r2SCAN+D4 run on In2GaPAs2 in Cm, -2% biaxial strain in the (001) plane finished: strain energy = 7.588 meV/atom, average in-plane stress (tensile positive) = -2.447 GPa
GW (G₀W₀@PBE) run on Sn₃GeSe₄ in Pm finished: theoretical lowest direct bandgap = 1.237 eV
rev-vdW-DF2 run on Re₄SeTe₇ in P3m1, at the lattice parameters of W₄SeTe₇ finished: largest local magnetic moment (spin contribution) = 0.002 μB
DFT (PBEsol) run on BiSbTe₃, two-dimensional (2D) nanosheet, in-plane strain: +1.5%, biaxial finished: strain energy = 3.213 meV/atom, average in-plane stress (tensile positive) = 1.054 N/m
DFT (PBEsol) run on VCoSi in F-43m, -2% biaxial strain in the (001) plane finished: theoretical lowest direct bandgap = 0.792 eV
DFT (r2SCAN) run on TiReGe in P-62m, +2% uniaxial strain along [11-20] finished: average lateral strain = -0.625 %
DFT (LDA) run on Sc3InN4 in P21/m, +1.5% uniaxial strain along [100], other dimensions held finished: theoretical band gap = 0.77 eV
DFT (PBE) run on MgCdZnSe₃ in P3m1 finished: single-crystal elastic constant C13 = 31.31 GPa, single-crystal elastic constant C33 = 85.10 GPa, single-crystal elastic constant C44 = 15.31 GPa
DFT (LDA) run on PbPd₃Te₄ in Pmmm finished: theoretical density = 7.493 g/cm3, mean NN distance = 2.641 Å, a = 3.923 Å, lattice constant b = 3.988 Å, lattice parameter c = 14.69 Å, mean radius of the first coordination shell around the tellurium site = 2.583 Å
DFT (LDA) run on Ti₈Al₂C₃N₃ in P3m1 finished: electronic DOS in a window of about ±0.4 eV centered on the Fermi energy = 0.440 states/eV per atom
rigid-ion Morse (force field) run on Ge₃SiO₈ in R3̄, biaxially strained by +1.2% in the (0001) plane finished: strain energy = 3.918 meV/atom, average in-plane stress (tensile positive) = 5.886 GPa
DFT (PBEsol) run on NiGeSTe in R3m finished: formation energy per atom = -0.13 eV per atom
DFT (r2SCAN) run on beta-germanium nitride finished: total (electronic + ionic) dielectric constant = 9.3; vs experiment: Ge3N4 (phase not stated): static permittivity = 6.5 (film)
DFT (r2SCAN) run on manganese disulfide in Pnnm (remark: not the ground state) finished: magnetization M = 0.33 μB/atom
DFT (PBE) run on Pb₂SnTiO₆ in Fm3̄m (remark: without LO-TO splitting) finished: highest optical phonon frequency at Γ = 744 cm-1
SevenNet-l3i5 (machine-learned potential) run on fluorite-type cobalt disilicide finished: incompressibility = 182 GPa; vs experiment: CoSi2 (Fm-3m): bulk modulus = 158 GPa (298 K, 660 A film on Si(100), from fitted C11 and C12, Brillouin scattering)
DFT (PBEsol) run on MoC in P63/mmc finished: theoretical density = 8.727 g/cm3, mean NN distance = 2.191 Å, a = 2.889 Å, lattice parameter c = 5.683 Å, mean distance between the carbon site and the 6 closest atoms = 2.191 Å; vs experiment: MoC (γ, hexagonal, P-6m2): density = 8.65 g/cm³
DFT (PBE) run on Y5N3P2 in R-3m, on the lattice of Sc5N3P2 finished: electronic DOS in a window of about ±0.2 eV centered on the Fermi energy = 0.225 states/eV per atom
MACE-MPA-0 (machine-learned potential) run on RbYOSe in Pmm2 (remark: doubtful: it relaxed to a cell whose proportions differ from the given one's by over 8%) finished: mean atomic volume = 30.5 Å^3/atom
PBE+U run on Ni₂SiO₅ in Cmc2₁ finished: a = 14.34 Å, lattice constant b = 5.027 Å, lattice parameter c = 5.197 Å
PBE0@PBE run on Ba3B2As4 in P212121 finished: theoretical band gap = 2.61 eV
Tersoff (force field) run on Ge₅Si₃ in P3m1, -1% uniaxial deformation along [112̄0] finished: mean atomic volume = 21.5 Å^3/atom
PET-OMat-S (machine-learned potential) run on MnZr2MoB8 in Pmmm (remark: without LO-TO splitting) finished: highest optical phonon frequency at Γ = 808 cm-1
SevenNet-l3i5 (machine-learned potential) run on antiperovskite Sc₃AlC finished: mean atomic volume = 18.4 Å^3/atom
revPBE+D3(BJ) run on Cs₂O₆IBr in Cm, biaxially strained by -3% in the (001) plane finished: mean atomic volume = 19.9 Å^3/atom
mBJ run on PbGeO2 in Cm (remark: doubtful) finished: direction-averaged hole mass m_h (harmonic mean) = 2.683 m₀
SCAN run on Al₆N₅P in Cm finished: electron effective mass = 0.28 m₀
DFT (PBEsol) run on AuCu₇O₄ in P2/m finished: formation energy per atom = -0.35 eV per atom
DFT (r2SCAN) run on TiTa₂CN₂ in P6̄m2 finished: electronic DOS in a window of about ±0.2 eV centered on the Fermi energy = 0.342 states/eV per atom, spin polarization near the Fermi level = -4.21 %, largest local magnetic moment (spin contribution) = 0.732 μB
PBE0@PBE run on W2Se3Te in P3m1, +1% biaxial strain in the (0001) plane, other dimensions held finished: theoretical lowest direct bandgap = 2.251 eV
DFT (PBE) run on Ba₂LaRuS₆ in R3̄, at 1.5 GPa finished: magnetization M = 0.30 μB/atom
TPSS run on CdZn₂S₃ in P3m1, ε = -3.6% along [11̄00], all other strain components zero finished: theoretical band gap = 1.51 eV